1. cubic CsCdBr3, gold at the cadmium position, x_Au = 14.3%: r²SCAN lattice parameter a 5.553 angstrom, mean distance between the dopant and its 6 nearest neighbours 2.763 angstrom, ΔV_atom/V_atom 0.427 %